compound	symmetry	system	functional	remark	result
Hf2P4ScY	P2/m	As substituting for P (AsP) (next to 3 Hf, 1 Sc and 2 Y), site fraction 1/16	TM	-	electronic DOS in a window of about ±0.4 eV centered on the Fermi energy 0.334 states/eV per atom
Ba2P2Sc	C2/c	-	DFT-PBEsol	-	electronic DOS in a window of about ±0.4 eV centered on the Fermi energy 0.588 states/eV per atom
Ba3Cu2O9Ru	P-3m1	-	r2SCAN+D3(BJ)-ATM	-	electronic DOS in a window of about ±0.4 eV centered on the Fermi energy 0.408 states/eV per atom; spin polarization near the Fermi level 57.27 %; largest local spin magnetic moment μ_spin 0.911 Bohr magnetons
A15 Nb3Si	Pm-3n	Sn substituting for Si (SnSi), site fraction 1/8	DFT-r2SCAN	-	electronic DOS in a window of about ±0.4 eV centered on the Fermi energy 1.009 states/eV per atom
Zr15SnNb4C8N12	Cm	-	SG4	-	electronic DOS in a window of about ±0.4 eV centered on the Fermi energy 0.278 states/eV per atom
Hf2Co6B	P4/mmm	neutral Co-on-Hf antisite, 36-atom cell	DFT-r2SCAN	doubtful	electronic DOS in a window of about ±0.4 eV centered on the Fermi energy 0.534 states/eV per atom; spin polarization near the Fermi level -72.87 %; net magnetic moment of the simulation cell (spin only) 16.92 Bohr magnetons; largest local spin magnetic moment μ_spin 2.219 Bohr magnetons
Cl8NW2	P-1	Br substituting for Cl (BrCl) (site 4 of 4), site fraction 1/24	DFT (LDA)	-	electronic DOS in a window of about ±0.4 eV centered on the Fermi energy 0.629 states/eV per atom
Cu3EuMn4O12	Im-3	Bi substituting for Mn (BiMn), site fraction 1/8	DFT-r2SCAN	not the ground state	electronic DOS in a window of about ±0.4 eV centered on the Fermi energy 0.279 states/eV per atom; spin polarization near the Fermi level 46.39 %; net magnetic moment of the simulation cell (spin only) 40.17 Bohr magnetons; largest local spin magnetic moment μ_spin 6.299 Bohr magnetons
Ca3PSb2	P6_3	-	DFT-PBEsol	-	electronic DOS in a window of about ±0.4 eV centered on the Fermi energy 0.185 states/eV per atom; E_mix (ref. CaP and CaSb, both P-62m) 59.10 meV/atom
Hf2Nb2S10Zr	P3m1	-	rVV10	-	electronic DOS in a window of about ±0.4 eV centered on the Fermi energy 0.340 states/eV per atom
Au3Y4Zn	Pmm2	neutral vacancy on the Au sublattice (VAu) (site 2 of 3), supercell of 32 atoms	SOGGA	-	electronic DOS in a window of about ±0.4 eV centered on the Fermi energy 0.887 states/eV per atom
Cu2GeSSe2	Cm	-	DFT (LDA)	-	electronic DOS in a window of about ±0.4 eV centered on the Fermi energy 0.260 states/eV per atom
Ca2Cu3Zn	Fmmm	La substituting for Ca (LaCa) (next to 10 Cu and 2 Zn), site fraction 1/12	r2SCAN+D3(BJ)-ATM	-	electronic DOS in a window of about ±0.4 eV centered on the Fermi energy 0.477 states/eV per atom
Co3Si	P6_3/mmc	Ir substituting for Si (IrSi), site fraction 1/6	DFT-HSE06	-	electronic DOS in a window of about ±0.4 eV centered on the Fermi energy 0.538 states/eV per atom
AsIn7Sb6	Cm	Cd substituting for In (CdIn) (site 7 of 7), site fraction 1/21	DFT-r2SCAN	-	electronic DOS in a window of about ±0.4 eV centered on the Fermi energy 0.143 states/eV per atom
CeGe2Ru2	I4/mmm	neutral vacancy on the Ce sublattice (VCe), supercell of 25 atoms	AM05	-	electronic DOS in a window of about ±0.4 eV centered on the Fermi energy 1.665 states/eV per atom; spin polarization near the Fermi level 31.35 %; net magnetic moment of the simulation cell (spin only) 1.909 Bohr magnetons; largest local spin magnetic moment μ_spin 0.427 Bohr magnetons
Pd5Zn	P-62m	neutral vacancy on the Zn sublattice (VZn), supercell of 36 atoms	DFT-PBEsol	-	electronic DOS in a window of about ±0.4 eV centered on the Fermi energy 1.358 states/eV per atom
Ga4PtRh3Sr2	P-4m2	neutral vacancy on the Rh sublattice (VRh) (5-fold site), supercell of 30 atoms	r2SCAN+rVV10	-	electronic DOS in a window of about ±0.4 eV centered on the Fermi energy 0.422 states/eV per atom
HfIr2Ni2Zr	Pm	-	DFT-HSE06	-	electronic DOS in a window of about ±0.4 eV centered on the Fermi energy 0.532 states/eV per atom; E_mix (ref. HfIrNi and ZrIrNi, both Cmcm) 0.173 meV/atom
CaScCu2Ge2	P-3m1	-	DFT-r2SCAN	-	electronic DOS in a window of about ±0.4 eV centered on the Fermi energy 0.345 states/eV per atom
α-Sn	Fd-3m	Al substituting for Sn, 3.12% Al	OFR2	doubtful	electronic DOS in a window of about ±0.4 eV centered on the Fermi energy 0.160 states/eV per atom
IMo3S3	R-3	Te substituting for I (TeI), site fraction 1/4	DFT (LDA)	-	electronic DOS in a window of about ±0.4 eV centered on the Fermi energy 0.600 states/eV per atom
GeLaNi	P6_3/mmc	neutral vacancy on the La sublattice (VLa), supercell of 24 atoms	SCAN	-	electronic DOS in a window of about ±0.4 eV centered on the Fermi energy 0.919 states/eV per atom
Ca2Se4SrY	P2/m	neutral Ca on the Y site (CaY), supercell of 32 atoms	mBEEF	-	electronic DOS in a window of about ±0.4 eV centered on the Fermi energy 0.241 states/eV per atom